According to DFT-PBEsol, Cu2ScAlO4 [P2/m, no. 10] has a mean distance d_avg of the 6 nearest atoms from the Sc site of 2.090 angstrom. According to DFT (r2SCAN), Sc2GeSiO7 [Cm, no. 8] has a mean distance d_avg of the 6 nearest atoms from the Sc site of 2.128 angstrom.